Simulation summary

A (112) slab of Y2Pd [Pnma] was studied in DFT (r2SCAN), where its electron work function equals 3.33 eV. Within DFT (r2SCAN), the (041) surface of ErPdGa2 [Cmcm] is found to have an electron work function of 3.91 eV. Within DFT (r2SCAN), the (114) surface of GdMgSn [I4/mmm] is found to have an electron work function of 3.73 eV. Within r2SCAN+rVV10, a (100) slab of Ac2OsN3 [Immm] is found to have an electron work function of 3.06 eV. A (103) slab of Cr4ReB3 [I4/mcm] was studied in DFT (r2SCAN), where its electron work function equals 4.51 eV. Within DFT (r2SCAN), a (11-20) slab of Ti2W [P-3m1] is found to have an electron work function of 4.54 eV. A (10-13) slab of NaTaTe2 [P63/mmc] was studied in r2SCAN+rVV10, where its electron work function equals 3.74 eV. Within rev-vdW-DF2, a (001) slab of TiTa4Mo3Te [P4/nmm] is found to have an electron work function of 4.04 eV. A (111) slab of Pt4Si [Cmmm] was studied in DFT (r2SCAN), where its electron work function equals 5.21 eV. A (0001) slab of Ir5Ge3 [R-3m] was studied in DFT (r2SCAN), where its electron work function equals 5.22 eV. Within DFT (r2SCAN), the (112) surface of Ta3Co2Pd2 [I4/mmm] is found to have an electron work function of 4.29 eV. A (14-50) slab of Lu6MgPt7 [R-3] was studied in DFT (r2SCAN), where its electron work function equals 3.59 eV. Within DFT (r2SCAN), a (001) slab of Ti2TaRe2Au2 [I4/mmm] is found to have an electron work function of 4.94 eV. A (131) slab of Pt4Ge [Cmmm] was studied in DFT (r2SCAN), where its electron work function equals 5.43 eV. Within DFT (r2SCAN), a (103) slab of Co2FeAl [P4/mmm] is found to have an electron work function of 4.57 eV. Within DFT (r2SCAN), a (109) slab of Co5Pt4 [I4/mmm] is found to have an electron work function of 5.02 eV. Within r2SCAN+rVV10, a (110) slab of Sb3TeSe3 [I-43m] is found to have an electron work function of 4.08 eV. Within DFT (r2SCAN), a (105) slab of Ti2Os [I4/mmm] is found to have an electron work function of 4.15 eV. Within DFT (r2SCAN), a (001) slab of Fe2Co [I4/mmm] is found to have an electron work function of 3.85 eV. A (100) slab of TiTaAl2 [I4/mmm] was studied in DFT (PBEsol), where its electron work function equals 4.15 eV. A (10-14) slab of ScHfN2 [R-3m] was studied in DFT (PBEsol), where its electron work function equals 2.22 eV. Within r2SCAN+rVV10, a (11-8) slab of AgCdZnTe3 [C2/m] is found to have an electron work function of 5.35 eV. Within DFT (r2SCAN), the (0001) surface of Zr3Pb2C2 [R-3m] is found to have an electron work function of 4.88 eV. Within DFT (r2SCAN), a (001) slab of Ba3Sr4Ge13 [P21/m] is found to have an electron work function of 1.63 eV.